Calculations on PrSeF (space group P4/nmm) with DFT-r2SCAN yield a VB1–VB2 splitting of 0.00 eV.